DFT results

When Ta4ZnGa (P4/mcc) is calculated with r2SCAN, the energy of formation is -0.17 eV per atom.
When La3Rh2Zn2Si4 (Immm) is calculated with r2SCAN, the energy of formation is -0.89 eV per atom.
When C4H6CoO6 (P21/c) is calculated with r²SCAN+U+rVV10, the energy of formation is -0.86 eV per atom.
We ran r2SCAN on Ca3ScPd4 (P4/mmm) and found that its energy of formation is -0.73 eV per atom.